Computed values

Meep, on r²SCAN run on NbV2O7 (Pa-3) finished: polarization contrast ratio of the wire grid at a wavelength of 193 nm = 15.1 dB, TM transmittance of the wire grid at 193 nm = 29 %
Meep, on r²SCAN with the gap of HSE06 run on β-NaFeO2-type LiGaS2 finished: polarization contrast ratio of the wire grid at a wavelength of 193 nm = 40.7 dB, TM transmittance of the wire grid at 193 nm = 19 %
Meep, on r²SCAN+U with the gap of HSE06 run on Ni4TaNb3Sb4O24 (P1) finished: polarization contrast ratio of the wire grid at a wavelength of 193 nm = 36.0 dB, TM transmittance of the wire grid at 193 nm = 27 %
Meep, on r²SCAN+U with the gap of HSE06 run on Ni4TaNb4Sb3O24 (P-1) finished: polarization contrast ratio of the wire grid at a wavelength of 193 nm = 45.6 dB, TM transmittance of the wire grid at 193 nm = 27 %